Simulation summary

- potassium cadmium oxide K6CdO4 (P63mc, no. 186): DFT (r2SCAN) distance to the convex hull 0.0 meV/atom, cohesive energy (E_coh) 2.86 eV/atom, density 3.18 g/cm3
- silver indium phosphide Ag4InP10 (R3m, no. 160): DFT (r2SCAN) mean net atomic charge of Ag from Bader analysis 0.13 e, mean net atomic charge of In from Bader analysis 0.79 e, mean net atomic charge of P from Bader analysis -0.13 e
- CoNiCu2 intermetallic (R3m, no. 160): DFT (r2SCAN) rigidity modulus 74.1 GPa, elastic modulus 196 GPa, Poisson's ratio ν 0.32, density 9.18 g/cm3, bulk modulus under hydrostatic loading 187 GPa, universal elastic anisotropy index 1.9
- neodymium palladium arsenide NdPdAs (P63/mmc, no. 194): DFT (r2SCAN) interband ε2 at 3 eV 9.7, interband ε2 at 5 eV 8.4
- calcium yttrium sulfide CaY2S3 (Immm, no. 71): DFT (r2SCAN) mean atoms-in-molecules (AIM) basin volume for Ca 12.8 Å³, mean atoms-in-molecules (AIM) basin volume for Y 15.5 Å³, mean atoms-in-molecules (AIM) basin volume for S 28.5 Å³
- C14H38N4NiO10 (P-1): r2SCAN+rVV10 effective density of states for holes at T = 300 K 5e+20 cm⁻³, energy separation to the next valence band of the same spin 1.40 eV, ΔE to VB top of opposite spin 1.14 eV
- SrIrAl intermetallic (P4/nmm, no. 129): DFT (r2SCAN) distance between the nearest iridium and aluminum atoms 2.52 Å, distance between the nearest strontium and iridium atoms 3.23 Å
- magnesium tin fluoride MgSnF4 (P-1, no. 2): DFT (r2SCAN) distance between the nearest magnesium and fluorine atoms 1.97 Å, distance between the nearest tin and fluorine atoms 2.09 Å
- C10H24AlN3 (P-1, no. 2): r2SCAN+rVV10 valence-band separation Ev1 − Ev2 0.06 eV
- strontium lead tin sulfide Sr3Pb3SnS8 (R-3m, no. 166): r2SCAN+rVV10 distance between the nearest tin and sulfur atoms 2.61 Å, distance between the nearest strontium and sulfur atoms 2.95 Å, distance between the nearest lead and sulfur atoms 2.98 Å
- SrPd2InSn intermetallic (P21/m, no. 11): DFT (r2SCAN) DOS(EF) 0.55 per eV per atom
- beta-manganese(II) pyrovanadate (C2/m, no. 12): r2SCAN+U mean atoms-in-molecules (AIM) basin volume for Mn 10.3 Å³, mean atoms-in-molecules (AIM) basin volume for V 7.2 Å³, mean atoms-in-molecules (AIM) basin volume for O 15.0 Å³